First-principles data

Formula; Space group; Theory; Computed electronic band gap [eV]
monoclinic USr2Rb3O6; C2/m; hybrid DFT (HSE06); 3.7
CsFeScSe3; Cmcm; r²SCAN+rVV10; 0.0
orthorhombic Ca4SbNTe; Cmcm; hybrid DFT (HSE06); 1.4
tetragonal BiSr2Fr2Sb; P4mm; hybrid DFT (HSE06); 1.3